First-principles data

Task: estimate the rVV10 result for Pt2ZrSe6 (space group P-3m1, No. 164).
Answer: lowest zone-center optical phonon frequency (negative if imaginary) 25.58 cm^-1

Task: estimate the DFT (r2SCAN) result for Sr2AuP (space group Fm-3m).
Answer: lowest zone-center optical phonon frequency (negative if imaginary) 75.31 cm^-1, average κ_L at 300 K 1.486 W/m·K and average κ_L at 300 K (isotopically pure) 1.488 W/m·K